Calculated properties

[r²SCAN] La3CuAu2 (space group Cmmm): Au 5d orbital occupancy per atom = 9.5, centroid of the occupied Au 5d PDOS (EF = 0) = -4.91 eV